First-principles data

a-InGaZnO₄, O atom (bonded to 1 In, 1 Ga and 1 Zn; 2.92 Å from the defect) at interstitial H (charge -1; as a hydroxyl; nearest metals Zn at 2.3 Å, Ga at 2.3 Å, Ga at 2.5 Å, Ga at 2.6 Å and Zn at 2.9 Å); HSE06 on r²SCAN geometries (remark: such values missed their lab check; a learned potential made the glass; it may ionize in a larger cell; metals trap two of the electrons, and in HSE06 such forms are almost never as stable as charge +1); C_Q(¹⁷O) 4.66 MHz